Compound, Symmetry, Case, Theory, Remark, Result
ordered Ba₀.₅Sr₀.₅ZnSi, "P4mm, tetragonal", -, DFT-LDA, -, density of states within about 0.4 eV of the Fermi level 0.205 states/eV per atom
Sc3InS6, R3, -, r2SCAN meta-GGA, -, volume 21.5 Å³/atom
Cu₃Ru₃Ir₂, "P6̄m2, hexagonal", "(1,1) superlattice", rev-vdW-DF2, doubtful: it includes the strain energy of another functional's geometry, formation energy 0.22 eV/atom
WB2, R-3m, -, HSE06 hybrid DFT, -, density of states within about 0.4 eV of the Fermi level 0.122 states/eV per atom
chalcopyrite CdSiAs2, I-42d, -, SevenNet-l3i5+D3(BJ) (machine-learned potential), -, volume 23.8 Å³/atom
Ag2In, Cmcm, -, DFT-LDA, -, density of states within about 0.4 eV of the Fermi level 0.279 states/eV per atom
TaPd₅, "C2/m, monoclinic", -, HISS, -, calculated band gap 0.00 eV
ordered Ta₀.₅Nb₁.₅CoNi, "I4mm, tetragonal", "(1,1) superlattice", r2SCAN+rVV10, -, volume 14.1 Å³/atom